Compound & Space group & Theory & Remark & Volume per atom [Å3/atom] \\
\hline
Fr2Mn2Br5Cl & Amm2 & PBEsol & not the ground state & 31.7 \\
InAl6Sb3As4 & C2/m & HSE06 & - & 21.0 \\